[r²SCAN+rVV10] Cs3C8 (space group R-3m): volume = 29.8 Å³ per atom